* CdHg7Te8 [C2/m]: GGA-PBEsol smallest first-neighbour distance of mercury 2.999 Å, first-shell Hg bond distance (max.) 3.042 Å
* monoclinic Pb2HgO2Cl2 [C2/m], (010)-plane biaxial strain: +2.4%, cell clamped out of plane: r²SCAN+rVV10 (remark: doubtful: two programs disagree under rev-vdW-DF2) smallest first-neighbour distance of mercury 2.070 Å, first-shell Hg bond distance (max.) 2.070 Å
* NaHgSe [C2/m]: GGA-PBEsol smallest first-neighbour distance of mercury 2.510 Å, first-shell Hg bond distance (max.) 2.611 Å